compound, symmetry, case, functional, result, expt.
(0001)-oriented rhombohedral Sr6Ru5O18 surface, R-3, -, DFT (r2SCAN), surface energy 0.62 J/m², -
CsCaAs, P4/nmm, -, DFT (r2SCAN), net moment 0.00 μB per atom, -
V3WRe4OsAl, I4/mmm, (112) surface, DFT (r2SCAN), surface energy 3.72 J/m², -
(0001)-oriented hexagonal Cu5S3 surface, P6_3/mmc, -, the study of adsorption in HSE06 (starting from r²SCAN's structures), adsorption energy of H by HSE06 0.24 eV, -
tetragonal CaCoGa5, P4/mmm, -, DFT (r2SCAN), net moment 0.00 μB per atom, -
(100)-oriented tetragonal Li8Ag32AuF39 surface, P4, -, DFT (r2SCAN), surface energy 0.48 J/m², -
(032)-oriented orthorhombic NiCuBi6 surface, Pmn2_1, without spin polarization, DFT (r2SCAN), surface energy 0.23 J/m², -
NaZn3GaSe5, P212121, -, r²SCAN+rVV10, density 5.03 g/cm³; energy above competing phases 36 meV/atom; cohesive energy 3.14 eV/atom, -
rhombohedral BN, R3m, -, r²SCAN+rVV10, density 3.51 g/cm³; energy above competing phases 34 meV/atom; cohesive energy 6.92 eV/atom, "BN (phase not stated): density 2.25 g/cm³ (300 K), cohesive energy 1299 kJ/mol (heats of formation)"
tetragonal Cu15Sb4BS20, I-4, -, DFT (r2SCAN), volume 18.5 Å³ per atom, -
hexagonal SrBe3O4, P-62c, "ion: Cu, by: interstitial, directions: 1", "a search for hops corrected in HSE06 (with a learned potential, which alone relaxed some or all structures)", "migration barrier for interstitial Cu along the easiest path, by HSE06 1.47 eV", -
monoclinic GdBiV5O14(AsO4), C2, -, DFT (r2SCAN), volume 15.1 Å³ per atom, -